First-principles data

* low-density amorphous InGaZnO4 (4.75 g/cm³), O atom (bonded to 2 In and 1 Ga; 2.99 Å from the defect) at interstitial H (charge -1; as a hydroxyl; nearest metals Ga at 2.3 Å, In at 2.6 Å, Zn at 3.0 Å, Ga at 3.1 Å and In at 3.1 Å): r2SCAN (remark: not checked against measurements; a learned potential made the glass; metals trap two of the electrons, and in HSE06 such forms are almost never as stable as charge +1; without the cell's charged background, about 0.2 eV higher per unit of positive charge; with the core hole its sign may differ) initial-state O 1s binding-energy shift (relative to its element's mean in the defect-free film) -0.14 eV, initial-state O 1s binding-energy shift (relative to the same atom without the defect) -0.11 eV